At the scalar-relativistic MP2 level, an isolated neutral F–Ta atom pair (state: lowest found, energy reference: free atoms) (remark: not checked against measurements; lacks spin-orbit coupling, which matters here) shows a pair potential V(r) at r = 0.8 Å of 159.8 eV, a pair potential V(r) at r = 0.9 Å of 92.33 eV, a pair potential V(r) at r = 1 Å of 52.99 eV, a pair potential V(r) at r = 1.1 Å of 29.25 eV, a pair potential V(r) at r = 1.2 Å of 14.44 eV and a pair potential V(r) at r = 1.3 Å of 5.234 eV. At the scalar-relativistic ωB97M-V level, an isolated neutral Cu–Ta atom pair (state: lowest found, energy reference: free atoms) (remark: not checked against measurements) shows a pair potential V(r) at r = 0.35 Å of 7516.8 eV, a pair potential V(r) at r = 0.4 Å of 5054.5 eV, a pair potential V(r) at r = 0.45 Å of 3521.8 eV, a pair potential V(r) at r = 0.5 Å of 2522.2 eV, a pair potential V(r) at r = 0.6 Å of 1348.6 eV and a pair potential V(r) at r = 0.7 Å of 729.3 eV. According to scalar-relativistic Hartree-Fock, an isolated neutral Li–Kr atom pair (state: lowest found, energy reference: free atoms) (remark: not checked against measurements) has a pair potential V(r) at r = 0.8 Å of 70.90 eV, a pair potential V(r) at r = 0.9 Å of 49.67 eV, a pair potential V(r) at r = 1 Å of 35.36 eV, a pair potential V(r) at r = 1.1 Å of 25.13 eV, a pair potential V(r) at r = 1.2 Å of 17.73 eV and a pair potential V(r) at r = 1.3 Å of 12.42 eV. At the scalar-relativistic PBE0 level, an isolated pair of neutral Ca and Ba atoms (lowest electronic state found, relative to the separate atoms) (remark: not checked against measurements; the basis may hold a barely bound electron too tightly) shows a pair potential V(r) at r = 0.6 Å of 1053.4 eV. At the scalar-relativistic MP2 level, an isolated neutral Br–Zr atom pair (state: lowest found, energy reference: free atoms) (remark: not checked against measurements) shows a pair potential V(r) at r = 1.5 Å of 21.51 eV, a pair potential V(r) at r = 1.6 Å of 12.67 eV and a pair potential V(r) at r = 1.8 Å of 2.679 eV. At the scalar-relativistic r2SCAN level, an isolated pair of neutral Si and Ta atoms (lowest electronic state found, relative to the separate atoms) (remark: not checked against measurements) shows a pair potential V(r) at r = 0.25 Å of 9582.3 eV, a pair potential V(r) at r = 0.3 Å of 6079.2 eV, a pair potential V(r) at r = 0.35 Å of 4060.3 eV, a pair potential V(r) at r = 0.4 Å of 2822.8 eV, a pair potential V(r) at r = 0.45 Å of 2011.3 eV and a pair potential V(r) at r = 0.5 Å of 1452.8 eV. According to scalar-relativistic CCSD(T), an isolated neutral Ca–Sn atom pair (state: lowest found, energy reference: free atoms) (remark: not checked against measurements) has a pair potential V(r) at r = 1.3 Å of 53.37 eV, a pair potential V(r) at r = 1.4 Å of 36.83 eV, a pair potential V(r) at r = 1.5 Å of 25.55 eV, a pair potential V(r) at r = 1.6 Å of 17.87 eV, a pair potential V(r) at r = 1.8 Å of 8.995 eV and a pair potential V(r) at r = 2 Å of 4.756 eV. At the scalar-relativistic CCSD(T) level, an isolated neutral Zn–Cs atom pair (state: lowest found, energy reference: free atoms) (remark: not checked against measurements) shows a pair potential V(r) at r = 2.8 Å of 0.928 eV, a pair potential V(r) at r = 3 Å of 0.540 eV, a pair potential V(r) at r = 3.25 Å of 0.251 eV, a pair potential V(r) at r = 3.5 Å of 0.097 eV and a pair potential V(r) at r = 3.75 Å of 0.020 eV.